DFT results

With SCAN+rVV10, we obtain for titanium tritelluride in P4/mmm (remark: doubtful) a mean Fermi velocity of 8.364 10⁵ m/s.
With SOGGA11, we obtain for BaSn2 in P6/mmm (remark: doubtful) a mean Fermi velocity of 5.303 10⁵ m/s.
Calculations on AgPd2Zn in Fm-3m with r²SCAN (remark: doubtful) yield a mean Fermi velocity of 9.509 10⁵ m/s.
With HSE12, we obtain for bismuth monotelluride in P6_3/mmc a mean Fermi velocity of 6.048 10⁵ m/s.
With TM, we obtain for Sr3Ga in P4/mmm (remark: doubtful) a mean Fermi velocity of 3.234 10⁵ m/s.
Calculations on RuPtAgAl in F-43m with rVV10 yield a mean Fermi velocity of 2.475 10⁵ m/s, a spin polarisation near the Fermi level of -30.15 % and a largest spin moment on one atom of 0.577 μB.
With GGA-PBEsol, we obtain for Pd3V in Pm-3m ((001) plane strained biaxially by +1%) (remark: doubtful) a mean Fermi velocity of 2.100 10⁵ m/s.
Calculations on Cu3Mg in Pm-3m (constrained to the Cu3Ag lattice) with WC (remark: doubtful) yield a mean Fermi velocity of 10.28 10⁵ m/s.